ScBN2 (space group P3m1)
functional: GGA-PBE
atomic volume: 10.3 Å^3/atom

As$_{2}$Ga$_{3}$N$_{4}$Sb$_{3}$ (space group P3m1, trigonal)
functional: r²SCAN
remark: doubtful: it includes the strain energy of another functional's geometry
ΔH$_{f}$: 0.31 eV per atom

ordered InSe$_{0.75}$S$_{0.25}$ (space group Pm$\bar{3}$m, cubic)
functional: PET-OMat-S (machine-learned potential)
remark: without LO-TO splitting
highest optical phonon frequency at Γ: 133 cm⁻¹

AlN$_{2}$Y (space group I4$_{1}$/amd, tetragonal)
functional: PET-OMat-S+D3(BJ) (machine-learned potential)
wavenumber of the lowest-lying optical phonon at the Brillouin zone centre (negative if imaginary): -282.9 cm⁻¹

ordered Mg$_{0.5}$Zn$_{0.5}$O (space group R$\bar{3}$m, rhombohedral), -1.5% isotropic strain within the (0001) plane
functional: PBE+D3(BJ)
strain energy per atom: 5.490 meV per atom
half-trace of the in-plane stress tensor (compression negative): -5.575 GPa

SiC (silicon carbide) (space group P6$_{3}$mc, hexagonal), starting from P63mc structure 1
functional: GGA-PBE
theoretical minimum direct energy gap: 3.075 eV
measured: SiC (cubic, F-43m): smallest direct gap 6.0 eV (300 K)

Al2PSb (space group R-3m)
functional: revPBE+D3(BJ)
remark: doubtful
⟨v$_{F}$⟩: 10.29 10⁵ m/s

Ba$_{3}$SSe$_{2}$ (space group P$\bar{6}$m2, hexagonal)
functional: r2SCAN+D4
harmonic average of the effective mass of holes over crystal directions: 1.006 mₑ